## diffusion of the pair of substitutional Sn and a vacancy on Cu sites along the (112)[1-10] symmetric tilt grain boundary in θ-CuAl2
r²SCAN results
remark: not checked against measurements; the defect's lowest form includes an antisite, and might come apart
segregation energy from the same defect in bulk CuAl2 (negative if bound): -0.74 eV

## isolated Fe adatom at the A-type step (square microfacet) of Pt(111)
RPBE results
energy at the step's foot relative to the terrace: -0.906 eV

## bare Ta(110), band of the bend of CH bonded to two C and two Ta (the 2nd highest in wavenumber of 9 such; 2 modes per cell) at the reacting site after the step RuCp2 → Ru(C5H5)* + C5H5*, 1.2 nm² cell
r2SCAN+rVV10 results
remark: the product may have lower forms
share of the named motion in the band: 76 %

## tantalum nitride (TaN) (space group P-62m), migration of the Br interstitial, Br on the N site with that N atom displaced, slowest direction, in the (001) plane
r2SCAN+rVV10 + harmonic transition-state theory on rescaled r2SCAN geometries and vibrations results
remark: not checked against measurements; the small cell strains the interstitial, raising its energy; the small cell strains the saddle, raising its energy; one saddle of the network is mostly a move of host atoms, with an assumed prefactor; a lower path may have been missed; most of the impurity would be trapped at vacancies, so a measured diffusivity would be lower
log10 of the diffusivity in m²/s (100 °C): -72.4
log10 of the diffusivity in m²/s (400 °C): -42.7
log10 of the diffusivity in m²/s (800 °C): -28.9
activation energy of diffusion (Arrhenius slope at 400 °C): 4.93 eV
log10 of the diffusion prefactor D0 in m²/s (400 °C): -5.8

## interstitial H atom in the vicinity of the a-Al2O3/a-Si3N4 interface, 0.5 Å deep in the amorphous Al2O3 measured from interface #2, number of bonds: 1 to O for charge +1 e, 2 to Al for charge -1 e
HISS results
remark: one site in one model; shallow levels aren't counted; its depth differs with its charge
stable charge with the Fermi level at the VBM of amorphous Si3N4: 1 e
stable charge with the Fermi level at the CBM of amorphous Si3N4: -1 e

## amorphous In-Zn oxide (In:Zn = 5:1), O atom (bonded to 4 In; 3.49 Å from the defect) at interstitial H (charge +1; as a hydroxyl; nearest metals Zn at 2.5 Å, Zn at 2.5 Å, In at 2.7 Å, In at 2.7 Å and In at 2.8 Å)
LAK on r2SCAN geometries results
remark: such values missed their lab check; a learned potential made the glass
quadrupole coupling C_Q of ¹⁷O: 2.06 MHz

## zincblende gallium phosphide, Mg on the Ga site neighboring Mg on the Ga site, charge -1, spin 1/2, about C2v symmetry, nucleus: Mg with 4 P at 2.45 to 2.49 Å, part of the defect, 2.49 Å from the atom with the most spin, mean of 2 alike
PBEsol on HSE06 geometries results
remark: probably depends on the cell's size
quadrupole coupling eQVzz/h of ²⁵Mg: 4.54 MHz
net spin on the atom (in its Voronoi cell): 0.022 electrons

## amorphous In-Ga-Zn oxide (In:Ga:Zn = 5:1:3), In atom (bonded to 5 O; 3.93 Å from the defect) at an O vacancy (charge +2; the missing O was bonded to 2 In and 2 Zn; nearest metals Zn at 1.8 Å, Zn at 2.0 Å, In at 2.4 Å, In at 2.4 Å and Ga at 3.1 Å)
r²SCAN results
remark: not checked against measurements; a learned potential made the glass; includes a lasting rearrangement of the glass; without the cell's charged background, about 0.2 eV higher per unit of positive charge; with the core hole its sign may differ
initial-state In 1s binding-energy shift (relative to its element's mean in the defect-free film): -0.14 eV
initial-state In 1s binding-energy shift (relative to the same atom without the defect): 0.06 eV

## first transition state in the aqueous oxidation of the Si-C bond of Si(OSiH3)2(OH)-CH3 (a cluster model of a low-k organosilicate) by peracetic acid, 3 further explicit waters, etchant at 1 mol/L, multistep oxidation; at this point: Si-O forms and 3 H transfers
B3LYP-D4/C-PCM results
Si-C distance (bond to the leaving group): 1.876 Å
magnitude of the imaginary frequency: 603 cm-1
Si-O distance (forming bond): 1.929 Å
angle between the forming bond and the bond to the leaving group: 84 degrees

## the reaction Ir(C2H4)2Cp(g) + 11/4 O3(g) → Ir(s) + 3/4 CpH(g) + 2 C2H4(g) + 5/4 CO2(g) + 11/4 O2(g) + 1/4 H2O(g)
RPBE//rev-vdW-DF2 results
remark: this method missed its lab check, putting depositions too far uphill
electronic reaction energy: -10.00 eV
reaction free energy with each gas at 1 bar (200 °C): -12.43 eV
reaction free energy with each gas at 1 bar (300 °C): -12.92 eV
reaction free energy with each gas at 1 bar (400 °C): -13.40 eV

## amorphous In-Ga-Zn oxide (In:Ga:Zn = 3:2:1), O atom (neighbours Ga at 1.90 Å (which has 5 O), Zn at 1.97 Å (4 O), In at 2.19 Å (6 O), In at 2.23 Å (6 O)), defect-free, quenched sample 8, 1 eV broadening, energy scale calibrated to ZnO's measured peak
r2SCAN with a full core hole results
remark: not checked against measurements; a learned potential made the glass
peak cross-section of the O K-edge absorption (1st of 3 peaks): 1.43 Mb
peak cross-section of the O K-edge absorption (2nd of 3 peaks): 0.84 Mb
peak cross-section of the O K-edge absorption (3rd of 3 peaks): 0.66 Mb

## amorphous 1:1:4 indium-gallium-zinc oxide, nearest metal to an H on metal at an O vacancy holding one H (charge +1)
HSE06 ΔSCF on r2SCAN geometries results
remark: not checked against measurements; a learned potential made the glass; some sites include a lasting rearrangement of the glass
scatter (1σ) of the core-level Ga 2p binding-energy shift (over 8 sites where that is Ga): 0.19 eV
scatter (1σ) of the core-level Zn 2p binding-energy shift (over 9 sites where that is Zn): 0.30 eV

## gallium zinc oxide (amorphous, 1 Ga per 1 Zn), Zn atom (bonded to 6 O; 3.85 Å from the defect) at an O vacancy (charge +2; the missing O was bonded to 2 Ga and 2 Zn; nearest metals Ga at 1.9 Å, Zn at 2.2 Å, Zn at 2.3 Å, Ga at 3.3 Å and Zn at 3.6 Å)
LAK on r2SCAN geometries results
remark: such values missed their lab check; a learned potential made the glass; includes a lasting rearrangement of the glass
quadrupole coupling C_Q of ⁶⁷Zn: 13.0 MHz

## elementary step cyclo[CCHCHCHCH]* → cyclo[CCCHCHCH]* + H* on η2-phase CuAl(001) with mixed Al/Cu termination (lattice setting b < c < a)
rev-vdW-DF2 results
C-H distance in the transition state (breaking bond): 1.76 Å
magnitude of the transition state's imaginary frequency (rigid slab): 1029 cm-1
net Bader charge on the adsorbate in the transition state: -1.84 e
zero-point correction to the forward barrier: -0.17 eV

## shorted metal-ferroelectric-metal structure of Pca2_1 ZrO2(001) with Ti-terminated TiB2(0001) as top and bottom electrodes, 8 cation monolayers, AlB2-structured TiB2 epitaxially strained to the film, atomically sharp interfaces, single domain, P measured from cubic fluorite, layers counted from the interface P points away from
r2SCAN+rVV10 results
remark: not checked against measurements; the film became distorted at an interface
mean cation Bader charge in cation plane 1: 2.24 e
mean cation Bader charge in cation plane 2: 2.67 e
mean cation Bader charge in cation plane 3: 2.68 e
mean cation Bader charge in cation plane 4: 2.68 e
mean cation Bader charge in cation plane 5: 2.68 e
mean cation Bader charge in cation plane 6: 2.64 e

## amorphous SiO2 terminated with 2.1 OSiMe3 and 2.1 OH per nm², surface C atom (bonded to 3 H, and to C of the adsorbate; 1.2 Å above the adsorbate-free surface's top heavy atom) beside reacted benzaldehyde (turned into C8H9O (with CH3 from the slab, on Si)), coverage 0.69 × 10¹⁴ cm⁻²
r2SCAN+rVV10 results
remark: one small patch, and a learned potential made the glass; the surface is metastable, as it has a lower form; other products may be lower
bond length C-H: 1.09 Å
bond length C-C (to the adsorbate): 1.52 Å

## single V adatom on uncoated TiN(100)
transition-state theory on rev-vdW-DF2 with r2SCAN+rVV10's prefactor results
remark: the same calculation in r2SCAN+rVV10 missed its lab check on barriers; the program warned about an electronic state
rate per path of hopping in the easiest direction (25 °C): 1.7e+06 s⁻¹
rate per path of hopping in the easiest direction (100 °C): 2.6e+07 s⁻¹
rate per path of hopping in the easiest direction (250 °C): 5.7e+08 s⁻¹
rate per path of hopping in the easiest direction (400 °C): 3.2e+09 s⁻¹

## wurtzite ZnO (space group P63mc), K on Zn's site, charge -1, no free-carrier scattering, averaged over directions
PBEsol (partly with r2SCAN force constants) + T-matrix and Boltzmann transport results
remark: the same calculation in r2SCAN missed its lab check on dopants that give free carriers; the defect's scattering is probably a little low
lattice thermal conductivity at 300 K (1e17 defects/cm³): 46.3 W/(m K)
lattice thermal conductivity at 300 K (1e18 defects/cm³): 45.9 W/(m K)
lattice thermal conductivity at 300 K (1e19 defects/cm³): 42.4 W/(m K)
lattice thermal conductivity at 300 K (1e20 defects/cm³): 29.7 W/(m K)
lattice thermal conductivity at 300 K (1e21 defects/cm³): 12.8 W/(m K)

## OH-terminated amorphous InGaZnO4 (6.9 OH nm⁻²), band of the antisymmetric Ga-C stretch of CH3 bonded to Ga (one mode per cell) at the reacting site before the step O-GaMe2* + H2O → O-GaMe(OH)* + CH4 (earlier: GaMe3 binds at O-H and loses Me as CH4), 1.2 nm² supercell
r2SCAN+rVV10 results
remark: not checked against measurements; one small patch, and a learned potential made the glass
infrared intensity (per cell, field normal to the surface): 2.0 km/mol

## protolytic elimination of HF from HfH3F + H2 to form HfH4 in the gas phase
CCSD(T)//ωB97X-D3(BJ) results
remark: the same calculation in ωB97M-V missed its lab check on transition metals' reaction enthalpies
reaction enthalpy at 298 K: 244.1 kJ/mol

## C-type scandia, Ir on the Sc site, 8a site, CN = 6 (O), d_avg = 2.12 Å
HSE results
distance from the Ir atom to its nearest neighbour, O (charge +3): 1.92 Å
displacement of the Ir atom from the lattice site (charge +3): 0.00 Å
distance from the Ir atom to its nearest neighbour, O (charge +2): 1.97 Å
displacement of the Ir atom from the lattice site (charge +2): 0.00 Å
distance from the Ir atom to its nearest neighbour, O (charge +1): 2.00 Å
displacement of the Ir atom from the lattice site (charge +1): 0.00 Å

## the aqueous oxidation of the Ge-H bond of GeH2(GeH3)-H (a cluster model of germanium) by peracetic acid with HF, 3 further explicit waters, etchant at 1 mol/L, its parts already together, one-step oxidation
ωB97M-V/C-PCM//B3LYP-D4 results
remark: this method missed its lab check; B3LYP-D4 and ωB97M-V disagree, so the saddle may be misplaced; probably too high, as this functional overestimates saddles with a long O-O bond; ωB97M-V's barriers for Ge and SiGe are far above those from measured etch rates
Gibbs energy barrier at 25 °C (largest rise from the reactants or any minimum reached first): 143.5 kJ/mol
log10 of the Eyring rate per bond in s⁻¹ (25 °C, 1 mol/L of preassociated etchant): -12.3

## niobium phosphide (NbP) (space group I4_1md), substrate-free layer, 0.67 nm thick, parallel to the (100) plane, slab of 4 atomic layers, ordered H adlayer (2.6 atoms/nm²) on the top surface
PBEsol on rescaled r2SCAN geometries results
remark: not checked against measurements
adsorption energy per H atom (against ½ H2, negative if bound, without zero-point energy): -1.36 eV

## monoclinic ZrO2 (space group P21/c), N on O's site, on the O site with 3 Zr neighbours at a mean 2.09 Å, net spin 1 μB at charge +2 and 0 μB at charge +1, in a metastable form at charge +2
HSE results
remark: one charge is never the lowest (negative U); such energies were too low in their lab check
vertical emission energy if radiative (electron capture at charge +2): 2.29 eV
vertical photoionization energy (electron release from charge +1): 4.90 eV

## tetragonal rutile tin dioxide, Al on the Sn site neighboring N on the O site, charge +4, C1 symmetry, local vibrational mode: the 4th highest of 6 found about its light atoms
r²SCAN results
remark: its lab check passed, but had no case like this; the defect has a further local mode, which wasn't calculated
isotope shift of the harmonic wavenumber (¹⁵N in place of ¹⁴N at the defect's N): -4.2 cm-1

## hafnia (HfO2) (space group Pca2_1), C on the O site neighboring N on the O site, charge -1, at a 4-fold site of O, C1 symmetry, atom: the defect's C, with 1 N, 4 Hf and 1 O as neighbours
r²SCAN results
single-atom (Einstein) wavenumber (stiffest axis, with all other atoms held): 725 cm-1
single-atom (Einstein) wavenumber (middle axis, with all other atoms held): 661 cm-1
single-atom (Einstein) wavenumber (softest axis, with all other atoms held): 514 cm-1

## 4H-SiC(0001):H (one H on every first-layer Si), Cl atom (in ClF, which has no bond to the surface; bonded to F) of reacted ClF3 (split into ClF (with no bond to the surface) and 2 × F (on Si)), coverage 1.02 × 10¹⁴ cm⁻²
r2SCAN on r2SCAN+rVV10 geometries results
remark: other products may be lower; less sure, as electrons probably drifted into a level that the hole pulls down; a charge-transfer final state, so the main line may lie higher
Bader charge of Cl (with the core hole, counting its charge): 0.58 e
adsorbate's gain of Bader electrons with the core hole (which overstates the charge transfer): 0.48

## chlorine-on-oxygen substitutional defect in amorphous indium-gallium-zinc oxide (In:Ga:Zn molar ratio of 4:2:3), nearest neighbors of the original O atom: Ga (1.82 Å), Zn (1.97 Å), Zn (2.02 Å), In (2.26 Å)
HSE results
remark: a learned potential made the glass; not checked against measurements; one site in one model; includes a lasting rearrangement of the glass
Fermi level, counted upwards from the conduction band minimum, at which the ion takes two electrons and parts into a neutral O vacancy and a distant ion (charge +1): 0.28 eV

## an O vacancy near the interface of GeO2 on Ge(110), 5.2 Å into the amorphous GeO2 from interface 1, at a site bonded to 2 Ge
HSE results
remark: one site in one model; this method missed its lab check
effective correlation energy U (charge +1): -1.35 eV

## c-silicon, substitutional Na
HSE results
remark: a charge may not be stable
highest stable charge: 2 e

## gas-phase ion-pair formation e⁻ + GaMe2(iBu) → GaMe(iBu)⁺ + CH3⁻ + e⁻
CCSD(T)//ωB97X-D3(BJ) results
remark: not checked against measurements
thermochemical threshold energy at 0 K: 8.90 eV

## clean NiAl(110) surface, ordered monolayer of the carboxylic acid C3H6O2 (R-COOH → RCOO* + ½ H2, R = ethyl)
r2SCAN+rVV10 on rev-vdW-DF2 geometries results
remark: not checked against measurements; a small difference, which magnifies errors
reaction energy per added molecule (on going from 3.46 to 4.33 per nm², negative if favourable): -1.6 eV